{"compound": "L12 CdPt3", "system": "neutral interstitial C atom, 32-atom cell, Pt-rich", "method": "r2SCAN meta-GGA", "energy of formation [eV]": 0.92}
{"compound": "beta-AuSe", "system": "neutral Se vacancy, 36-atom cell, Se-rich", "method": "PET-OMAD-S (machine-learned potential)", "remark": "doubtful: it includes the strain energy of another functional's geometry", "energy of formation [eV]": 1.81}
{"compound": "Ga2AlAs3", "space_group": "P3m1", "system": "neutral As vacancy (next to 4 Ga), 24-atom cell, from the pure elements", "method": "PBE+D3", "remark": "doubtful: it includes the strain energy of another functional's geometry", "energy of formation [eV]": 2.87}
{"compound": "hexagonal CNb2P", "space_group": "P63/mmc, No. 194", "system": "neutral Nb vacancy, 32-atom cell, from the pure elements", "method": "PET-MAD-S 1.6 (machine-learned potential)", "energy of formation [eV]": 3.90}
{"compound": "trigonal Ge2SeSnTe2", "space_group": "P3m1, No. 156", "system": "neutral Se vacancy, 24-atom cell, from the pure elements", "method": "PET-MAD-S 1.6 (machine-learned potential)", "remark": "doubtful: it includes the strain energy of another functional's geometry", "energy of formation [eV]": 2.19}
{"compound": "trigonal AlCuNi", "space_group": "P3m1, No. 156", "system": "neutral interstitial N atom, 27-atom cell, from the pure elements", "method": "MACE-MPA-0 (machine-learned potential)", "energy of formation [eV]": 0.58}
{"compound": "Ga4TeSe2S", "space_group": "P3m1", "system": "neutral Ga-on-S antisite, 32-atom cell, from the pure elements", "method": "RPBE", "remark": "doubtful: it includes the strain energy of another functional's geometry", "energy of formation [eV]": 2.63}
{"compound": "monoclinic CdMg2O5Zn2", "space_group": "Cm, No. 8", "system": "neutral Cd antisite on the Zn site (site 1 of 2), 30-atom cell, from the pure elements", "method": "r2SCAN meta-GGA", "energy of formation [eV]": 1.10}
{"compound": "NbMoSSe3", "space_group": "P3m1", "system": "neutral S vacancy, 24-atom cell, from the pure elements", "method": "DFT (PBEsol)", "remark": "doubtful: it includes the strain energy of another functional's geometry", "energy of formation [eV]": 2.90}
{"compound": "monoclinic Se2TaTe2Zr", "space_group": "P2/m, No. 10", "system": "neutral Te antisite on the Ta site, 24-atom cell, from the pure elements", "method": "DFT (PBE)", "remark": "doubtful: it includes the strain energy of another functional's geometry", "energy of formation [eV]": 2.97}
{"compound": "FePI", "space_group": "Pmn21", "system": "neutral P vacancy, 24-atom cell, from the pure elements", "method": "DFT (PBEsol)", "energy of formation [eV]": 2.86}
{"compound": "Mg2GeSiN4", "space_group": "Pc", "system": "neutral Si-on-Ge antisite, 32-atom cell, from the pure elements", "method": "SevenNet-0 (machine-learned potential)", "energy of formation [eV]": -2.29}
{"compound": "tetragonal ordered Ge2.5Si0.5N4", "space_group": "I-4, No. 82", "system": "neutral Si self-interstitial, 28-atom cell, from the pure elements", "method": "PET-OMat-S (machine-learned potential)", "energy of formation [eV]": 5.07}
{"compound": "monoclinic Al5GaN6", "space_group": "Cm, No. 8", "system": "neutral Al vacancy (site 5 of 5), 36-atom cell, from the pure elements", "method": "DFT-LDA", "energy of formation [eV]": 10.11}
{"compound": "orthorhombic ordered Hf0.75Zr0.25O2", "space_group": "Pmm2, No. 25", "system": "neutral O vacancy (site 1 of 6), 48-atom cell, from the pure elements", "method": "DFT (PBEsol)", "energy of formation [eV]": 5.93}
{"compound": "monoclinic Pb6SSe3Te2", "space_group": "Pm, No. 6", "system": "neutral S antisite on the Pb site (site 2 of 6), 24-atom cell, from the pure elements", "method": "SevenNet-0 (machine-learned potential)", "energy of formation [eV]": 1.66}